With Boltzmann equation in r2SCAN, with Y's mass set to 20, we obtain for pyrochlore Y₂Mn₂O₇ (temperature: 300, grain: 20, mass of: Y, mass: 20.0) (remark: without scattering by spins) a κl,b (300 K, BTE, r2SCAN, mass substitution on one element) of 8.49 W/(m·K), a phonon thermal conductivity in the c direction at 300 K from the BTE with r2SCAN force constants and one element assigned a different mass of 8.49 W/(m·K) and an average lattice thermal conductivity at 300 K for a grain size of 20 nm (BTE, r2SCAN, atomic mass of one element modified) of 3.57 W/(m·K).
Calculations on Y₂ScN₃ [C2/m] with B3LYP yield a cell volume per atom of 13.8 Å³ per atom.